First-principles data

orthorhombic ordered Ge0.8Si0.2 [Imma]
functional: DFT-PBE
volume: 23 Å³ per atom

Pd2Ni2GeSi3 [Pm], +3% shear strain between [010] and [100]
functional: DFT-PBE
mean distance to the nearest neighbour: 2.355 Å
shortest distance from Pd to its first shell of neighbours: 2.403 Å
longest distance from Pd to its first shell of neighbours: 2.904 Å